hybrid DFT (HSE06) run on AlN (aluminum nitride), technetium substitutional on aluminum (Tc_{Al}), charge -1, spin 5/2, about C3v symmetry, nucleus: Al with 4 N at 1.89 Å, 5.05 Å from the atom with the most spin finished: ²⁷Al quadrupolar coupling constant = 0.75 MHz, asymmetry parameter η = 0.00, N↑ − N↓ in the atom's Voronoi cell = 0.005 electrons, l = 0 projected spin population in the atom's PAW sphere = 0.002 electrons, p-projected spin magnetization within the atom's PAW sphere = 0.002 electrons